Simulation summary

At the r²SCAN+rVV10 level, perovskite CaTiO3 with 6 Nd for Ca and 6 Al for Ti in 8 formula units (one quasi-random cell, stress-free) (remark: not checked against measurements) shows an energy with respect to 0.25 CaTiO3 + 0.75 NdAlO3 in their perovskite phases of 60.6 meV per formula unit.